Calculated properties

r²SCAN+rVV10 predicts that the reaction O-H* + SiHCl3 → O-SiCl3* + H2 (first ligand exchange) on SiO₂(101) (α-cristobalite, 4.9 single silanols/nm²) (1.63 nm² cell) (remark: not checked against measurements) has an adsorption energy before reaction (negative if bound) of -0.43 eV, a reaction energy (from the separated reactants to the separated products) of -1.27 eV, a reaction energy (from the separated reactants to the adsorbed products, before desorption) of -1.32 eV and a desorption energy of the gaseous product of 0.05 eV.

rev-vdW-DF2//r²SCAN+rVV10 predicts that the reaction GeH4(g) → GeH3* + H* (dissociative adsorption) at the two atoms of one dimer (bare Si and bare Si) on clean (2×1)-reconstructed Si₀.₅Ge₀.₅(001) under −2.0% epitaxial strain, matched to Si (2.36 nm² cell) (remark: not checked against measurements; one random arrangement of the alloy) has an adsorption energy before reaction (negative if bound) of -0.47 eV and a reaction energy (from the separated reactants to the product) of -2.03 eV.

RPBE//r²SCAN+rVV10 predicts that the reaction Ga(CH3)3(g) → Ga(CH3)2* + CH3* (dissociative adsorption; Ga(CH3)2 goes to the N atom and CH3 to the Ga atom) at two bonded surface atoms (bare Ga and bare N) on clean Al0.25Ga0.75N(10-10) (1.29 nm² cell) (remark: not checked against measurements; one random arrangement of the alloy) has an adsorption energy before reaction (negative if bound) of -0.28 eV and a reaction energy (from the separated reactants to the product) of -1.21 eV.

RPBE//r²SCAN+rVV10 gives the reaction GeCl4(g) → GeCl3* + Cl* (dissociative adsorption; the two halves go to facing atoms of two dimer rows) at whichever two nearby dimer atoms give the lowest path (bare Ge and bare Ge) on clean Ge(001)-2×1 (2.56 nm² cell) (remark: not checked against measurements) an adsorption energy before reaction (negative if bound) of 0.29 eV, a reaction energy (from the separated reactants to the product) of -1.04 eV and a reaction energy (from the separated reactants to the product, at the best site found) of -1.39 eV.

r²SCAN+rVV10 predicts that the reaction H2(g) + Cl* → H* + HCl(g) (exchange with a surface group; the two bonds swap partners) at a surface Si atom on Si(110) surface covered with adsorbed chlorine (1.25 nm² cell) (remark: not checked against measurements; includes the strain of a crowded layer) has an adsorption energy before reaction (negative if bound) of -0.03 eV, a reaction energy (from the separated reactants to the separated products) of 0.34 eV, a reaction energy (from the separated reactants to the adsorbed products, before desorption) of 0.12 eV and a desorption energy of the gaseous product of 0.22 eV.

rev-vdW-DF2//r²SCAN+rVV10 predicts that the reaction AsH3(g) → AsH2* + H* (dissociative adsorption) at the two atoms of one dimer (bare Si and bare Si) on clean Si0.75Ge0.25(001)-2×1 (2.41 nm² cell) (remark: not checked against measurements; one random arrangement of the alloy) has an adsorption energy before reaction (negative if bound) of -0.83 eV and a reaction energy (from the separated reactants to the product) of -2.21 eV.

ωB97M-V//r²SCAN+rVV10 predicts that the reaction O-H* + BCl3 → O-BCl2* + HCl (first ligand exchange) on hydroxylated α-Al₂O₃(0001) surface (15.3 bridging OH nm⁻²) (1.37 nm² cell) (remark: not checked against measurements) has an adsorption energy before reaction (negative if bound) of -1.53 eV.

HSE06-D3(BJ)//r²SCAN+rVV10 gives the etch step (*N)SnF3 + HCl(g) → *NH + SnClF3(g) (HCl breaking the last Sn-N back bond; once the site has reacted with 2 HF; Sn in place of the reacting Si atom; the site also has a dative bond to *NH; the site also has a dative bond to *NH2) on β-Si3N4(0001) with 6.0 NH2 and 6.0 NH per nm² (1.50 nm² cell) (remark: not checked against measurements) an adsorption energy before reaction (negative if bound) of -0.57 eV, a reaction energy (from the separated reactants to the separated products) of 0.84 eV, a reaction energy (from the separated reactants to the adsorbed products, before desorption) of -1.21 eV and a desorption energy of the gaseous product of 2.05 eV.

HSE06-D3(BJ)//r²SCAN+rVV10 gives the reaction SiH2(g) + NH2* → NH(SiH3)* (insertion in a surface bond) at a surface Ga atom on GaN(0001) with H background coverage around the reaction site (H on three top atoms in four, a neighbouring Ga bears H, 1.05 nm² cell) (remark: not checked against measurements; a structure isn't fully relaxed; the surface rearranged as it relaxed) an adsorption energy before reaction (negative if bound) of -4.12 eV and a reaction energy (from the separated reactants to the product) of -3.38 eV.

rev-vdW-DF2//r²SCAN+rVV10 gives the reaction O-H* + AlEt3 → O-AlEt2* + C2H6 (first ligand exchange) on amorphous Ta2O5 with 4.7 OH per nm² (1.27 nm² cell) (remark: not checked against measurements; one patch of a glass that a learned potential made) an adsorption energy before reaction (negative if bound) of -1.66 eV, a reaction energy (from the separated reactants to the separated products) of -3.10 eV, a reaction energy (from the separated reactants to the separated products, at the best site found) of -3.31 eV and a reaction energy (from the separated reactants to the adsorbed products, before desorption) of -2.55 eV.

RPBE//r²SCAN+rVV10 gives the reaction O-H* + Ru(EtCp)(dmpd) → O-Ru(EtCp)* + Hdmpd (first ligand exchange; dmpd = 2,4-dimethylpentadienyl) on hydroxylated monoclinic HfO₂(-111) with 2.3 terminal and 2.3 bridging OH/nm² (1.31 nm² cell) (remark: not checked against measurements) an adsorption energy before reaction (negative if bound) of 0.45 eV, a reaction energy (from the separated reactants to the separated products) of 1.46 eV, a reaction energy (from the separated reactants to the separated products, at the best site found) of 0.93 eV, a reaction energy (from the separated reactants to the adsorbed products, before desorption) of 1.36 eV and a desorption energy of the gaseous product of 0.10 eV.

r²SCAN+rVV10 gives the reaction Si-H* + Si2Cl6 → Si-Si(SiCl3)Cl2* + HCl (ligand exchange on a hydrogen-ended surface; SiCl3 = trichlorosilyl) on 4H-SiC(0001), with one H on each top Si atom (0.98 nm² cell) (remark: not checked against measurements; on the hexagonally stacked one of this polytype's two terraces) an adsorption energy before reaction (negative if bound) of -0.38 eV, a reaction energy (from the separated reactants to the separated products) of 1.20 eV, a reaction energy (from the separated reactants to the adsorbed products, before desorption) of 0.99 eV and a desorption energy of the gaseous product of 0.20 eV.

RPBE//r²SCAN+rVV10 predicts that the reaction AlCl3 → AlCl2* + Cl* (dissociative adsorption) on adsorbate-free Mo(110) (1.12 nm² cell) (remark: not checked against measurements) has an adsorption energy before reaction (negative if bound) of -1.30 eV.

HSE06-D3(BJ)//r²SCAN+rVV10 gives the ligand transfer F* + HCl → Cl* + HF, which hands Cl to a top Mg atom (originally bonded to 5 F) on (110)-oriented MgF₂ surface (1.58 nm² cell) (remark: not checked against measurements) an adsorption energy before reaction (negative if bound) of -0.84 eV.

ωB97M-V//r²SCAN+rVV10 gives the etch step HBr(g) → Br (on 1 Zn) + H (on 1 S) (HBr splitting its H-Br bond, starting over Zn and S) on bare zinc-blende ZnS(110) (1.22 nm² cell) (remark: not checked against measurements) an adsorption energy before reaction (negative if bound) of -0.42 eV and a reaction energy (from the separated reactants to the product) of -0.51 eV.

rev-vdW-DF2//r²SCAN+rVV10 gives the reaction PH3(g) → PH2* + H* (dissociative adsorption; PH2 goes to the Ga atom and H to the As atom) at a threefold atom at the trench's edge and the dimer atom that it bears (bare Ga and bare As) on GaAs(001)-β2(2×4), clean (2.55 nm² cell) (remark: not checked against measurements) an adsorption energy before reaction (negative if bound) of -0.66 eV and a reaction energy (from the separated reactants to the product) of -0.56 eV.

HSE06-D3(BJ)//r²SCAN+rVV10 predicts that the ligand transfer O* + SOCl2 → O-SOCl* + Cl*, which hands Cl to a top Ti atom (originally bonded to 5 O) on pristine rutile TiO₂(110) (1.15 nm² cell) (remark: not checked against measurements; sensitive to the slab's thickness) has an adsorption energy before reaction (negative if bound) of -1.10 eV and a reaction energy (from the separated reactants to the product) of -2.29 eV.